Computed values

## VHCl₄ (space group C2/c)
HSE06 hybrid DFT results
computed lowest direct bandgap: 2.79 eV

## Rb₂LuSi₄O₁₀F (space group P2₁/m)
r²SCAN shifted to the HSE06 gap results
refractive index at 589 nm for light polarized along b: 1.55
principal refractive index at 589 nm (50° from a): 1.56
refractive index at 589 nm at 28° to the c axis: 1.57